DFT (r2SCAN) predicts that GaPuRh (space group P$\bar{6}$2m) (remark: not the ground state) has an energy of formation of -0.8 eV per atom.
rVV10 gives SSb (space group C2/m) a density of 4.626 g/cm³, a mean distance to the nearest neighbour of 2.578 Å, a lattice constant a of 14.06 Å, a lattice constant b of 3.858 Å, a lattice constant c of 4.153 Å and a β of the conventional cell of 101.3 °.
PET-OMat-S (machine-learned potential) gives C$_2$LaMn (space group P4$_1$) a volume of 14 Å³ per atom.
TASK predicts that Cl$_6$Rb$_2$Se (space group Fm$\bar{3}$m) has a hole mass (harmonic mean over directions) of 2.686 m_e.